First-principles data

* Li<sub>3</sub>AgCl<sub>4</sub> in R3m: r2SCAN-L (remark: doubtful) directional harmonic mean hole mass ⟨1/m<sub>h</sub>*⟩⁻¹ 2.941 m₀